We ran HSE06 on Ba3SbBO3 (P63/mmc, #194) (temperature: 300) and found that its phonon thermal conductivity along c at room temperature from Boltzmann transport calculations with the HSE06 hybrid functional is 1.49 W/mK. We ran HSE06 on Ca2Ti3O8 (C2/m) (temperature: 300) and found that its phonon thermal conductivity along c at room temperature from Boltzmann transport calculations with the HSE06 hybrid functional is 3.64 W/mK. When Ga4GeSb2Te (I-42m, #121) (temperature: 300) is calculated with HSE06+D3, the phonon thermal conductivity along c at room temperature from Boltzmann transport calculations with the HSE06 hybrid functional is 14.89 W/mK. When high-pressure clinoenstatite (MgSiO3) (C2/c) (temperature: 300) is calculated with HSE06, the phonon thermal conductivity along c at room temperature from Boltzmann transport calculations with the HSE06 hybrid functional is 13.33 W/mK. Experiment gives MgSiO3 (enstatite, Pbca) a thermal conductivity of 4.5 W/(m K) (298 K, average of literature measurements, mostly 20-35 C). We ran HSE06 on BaZn2O3 (Immm) (temperature: 300) and found that its phonon thermal conductivity along c at room temperature from Boltzmann transport calculations with the HSE06 hybrid functional is 3.73 W/mK. When ZrGe2O6 (P42/mnm) (temperature: 300) is calculated with HSE06, the phonon thermal conductivity along c at room temperature from Boltzmann transport calculations with the HSE06 hybrid functional is 12.42 W/mK. We ran HSE06 on In4SbAs3 (P-43m, #215) (temperature: 300) and found that its phonon thermal conductivity along c at room temperature from Boltzmann transport calculations with the HSE06 hybrid functional is 17.09 W/mK. When Hf2CN4 (P-3m1, #164) (temperature: 300) is calculated with HSE06, the phonon thermal conductivity along c at room temperature from Boltzmann transport calculations with the HSE06 hybrid functional is 3.31 W/mK. We ran HSE06 on InLaS3 (Pnma, #62) (temperature: 300) and found that its phonon thermal conductivity along c at room temperature from Boltzmann transport calculations with the HSE06 hybrid functional is 1.62 W/mK. We ran HSE06+D3 on LuBiTe3 (R3m) (temperature: 300) and found that its phonon thermal conductivity along c at room temperature from Boltzmann transport calculations with the HSE06 hybrid functional is 1.77 W/mK. When Mg3ZnO4 (Pm-3m) (temperature: 300) is calculated with HSE06, the phonon thermal conductivity along c at room temperature from Boltzmann transport calculations with the HSE06 hybrid functional is 22.16 W/mK. When HgCu2SiTe2Se2 (C2, #5) (temperature: 300) is calculated with HSE06, the phonon thermal conductivity along c at room temperature from Boltzmann transport calculations with the HSE06 hybrid functional is 1.66 W/mK.